Calculated properties

CoKSe2 (space group No. 15)
functional: GGA-PBEsol
remark: not the ground state
average Co-site bond length (4 nearest neighbors): 2.260 angstrom